compound & system & method & remark & core-level O 1s binding energy (from the vacuum level of the adsorbate-free surface, calibrated to one measured line) [eV] & core-level O 1s binding-energy shift (relative to the substrate's own line) [eV] & initial-state part of the O 1s shift (relative to the substrate's own line) [eV] & final-state (screening) part of the O 1s shift (relative to the substrate's own line) [eV] \\
\hline
α-cristobalite SiO2(101) with 4.9 single silanols per nm² & surface O atom (bonded to Si, and to Ge of the adsorbate; 0.4 Å below the adsorbate-free surface's top heavy atom) beside the adsorbed product of the step Ge-O-H* + HfCl4 → Ge-O-HfCl3* + HCl (earlier: GeCl4 binds at O-H and loses Cl as HCl, then H2O replaces the grafted group's Cl with OH, releasing HCl (three times)), coverage 0.61 per nm² & r2SCAN ΔSCF on r2SCAN+rVV10 geometries & its lab check passed, but had no case like this; the product may have lower forms & 537.61 & -0.36 & 0.15 & -0.51 \\